DFT results

crystal  space group  system  method  remark  highest phonon wavenumber at q = 0 (without LO–TO splitting) [cm-1]
rhombohedral BaNa4Sb2  R-3m  in the unit cell of Na4BaAs2  HSE06  without LO-TO splitting  249